Simulation summary

- reduced-density amorphous InGaZnO4 (ρ = 5.53 g cm⁻³), O atom (neighbours Zn at 1.89 Å (which has 4 O), Zn at 1.91 Å (4 O), In at 2.13 Å (6 O)), defect-free, quenched sample 8, 1 eV broadening, energy scale calibrated to ZnO's measured peak: r²SCAN with half a core hole (remark: not checked against measurements; a learned potential made the glass) O K-edge XANES peak height (absolute cross section, peak 1 of 4) 0.96 Mb, O K-edge XAS intensity at the top of peak 2 of 4 (as a cross section) 0.91 Mb, O K-edge XAS peak height (absolute cross section, 3rd of 4 peaks) 1.00 Mb, peak absorption cross section σ_peak at the oxygen K edge (4th peak out of 4) 0.40 Mb